Simulation summary

## 4H-silicon carbide (P63mc, hexagonal), Si-on-C antisite defect adjacent to O incorporated on the C sublattice (Si(C)–O(C)), 4H polytype, charge +1, spin 1/2, on the hexagonal site of C and the quasi-cubic site of C, about Cs symmetry, nucleus: Si with 4 C at 1.86 to 1.90 Å, 3.1 Å from the atom with the most spin, mean of 2 alike
hybrid DFT (HSE06) results
remark: this charge is never the stable one
atomic spin population (Voronoi partitioning): 0.008 electrons
spin-up minus spin-down s occupation in the atom's PAW sphere: 0.002 electrons
p-orbital spin population in the atom's PAW sphere: 0.002 electrons

## the reaction chd* → cyclo[CH2CHCHCHCHCH]* + H* on Ru(0001) precovered with 2.0 CH2CHCHCH2 per nm², 1.02 nm² cell, chd: 1,3-cyclohexadiene
harmonic transition-state theory on RPBE//rev-vdW-DF2 results
remark: the barrier may be too high, as the path starts above the reactants' lowest state; may be too fast, as any rise to the separated fragments isn't counted
base-10 logarithm of the forward reaction rate constant in s⁻¹ at 200 °C: 10.0
base-10 logarithm of the forward reaction rate constant in s⁻¹ at 300 °C: 10.5
base-10 logarithm of the forward reaction rate constant in s⁻¹ at 400 °C: 10.9

## reconstructed m-HfO2(001) with S_O substitutions at 2.8 nm⁻², introduced after reconstruction of the bare surface, recoil ejection of Hf from the surface, kick along the outward normal to the Hf atom, which has 4 Hf-O and 2 Hf-S bonds to the surface and lies 1.16 Å below the highest atom, 1.06 nm² cell at 0 K, one trajectory after a recoil of 16.98 eV, the departing fragment being the kicked atoms with any ligands that hung on them, less any that have broken away
r2SCAN molecular dynamics results
normal-component kinetic energy of the leaving fragment at 13.77 fs: 14.75 eV
normal-component kinetic energy of the leaving fragment at 25.47 fs: 12.26 eV
normal-component kinetic energy of the leaving fragment at 40.96 fs: 9.95 eV
normal-component kinetic energy of the leaving fragment at 58 fs: 8.31 eV
normal-component kinetic energy of the leaving fragment at 72.98 fs: 7.15 eV
normal-component kinetic energy of the leaving fragment at 93.98 fs: 4.46 eV

## InGaZnO4 (space group R3m) doped with 1.4×10²¹ cm⁻³ V on 11.1% of the Ga sites, non-SOC calculation, crystal with distinct Ga and Zn layers, ordered array of charge-neutral dopants, local symmetry Cs, undoped lattice constants from r2SCAN
TASK on r2SCAN geometries results
remark: not checked against measurements; another form is close in energy, and other methods may prefer it
mean energy of the 2nd-lowest spin-minority V d-like level in the CB above the VB edge: 5.92 eV
energy of the bottom of the second-lowest minority-spin vanadium d level in the conduction band above the valence-band maximum: 5.80 eV
top of the second-lowest minority-channel V d-like state in the conduction band above the VB edge: 6.07 eV
filling of the second-lowest minority-spin V d level in the conduction band: 0.0 %
V-projected weight of the second-lowest minority-spin V d level in the conduction band: 62 %

## RhSi (Pnma), Cu migration by the vacancy mechanism, on Rh's site, paired with a vacancy of Rh, axes b < a < c
PBEsol on r2SCAN geometries results
remark: not checked against measurements; an upper bound; activation energies built on it missed their lab check
migration energy along [010]: 3.11 eV
in-plane (001) migration barrier, upper bound: 3.20 eV
upper-bound activation energy for migration in three dimensions: 3.60 eV
highest transition-state energy among the impurity hops, referenced to the ground-state impurity–vacancy complex: 2.15 eV

## OH-terminated a-InGaZnO4 with 6.9 HCl/nm² adsorbed (rearranged structure), 1.16 nm² supercell
RPBE//r2SCAN+rVV10 results
remark: a rebuilt layer, which a real surface needn't reach; one patch of a glass that a learned potential made
change in the vacuum level from the unmodified surface, with potentials aligned deep in the slab: 1.71 eV

## amorphous In-Ga-Zn oxide (In:Ga:Zn = 4:1:1), O atom (bonded to 2 In and 1 Ga at 1.87 to 2.10 Å), defect-free, quenched sample 6
r2SCAN with semicore states results
remark: such values missed their lab check; a learned potential made the glass
electric quadrupole coupling constant C_Q of the O-17 nucleus: 4.44 MHz

## [Ca(C5H7O2)(H2O)5]⁺ = [Ca(C5H7O2)(OH)(H2O)3] + H2O + H⁺ (aqueous), ligand, in any protonation state: acetylacetonate
ωB97M-V/C-PCM//B3LYP-D4 with no outer waters and a literature proton hydration energy results
remark: the same calculation in ωB97M-V/SMD missed its lab check
−log₁₀ Ka (T = 25 °C): 16.3